DFT results

perovskite lanthanum titanium trioxide (Pnma) | r²SCAN+rVV10 | formation enthalpy: -3.59 eV per atom
orthorhombic CsNaTiO3 (Cmcm) | HSE06 hybrid DFT | formation enthalpy: -2.49 eV per atom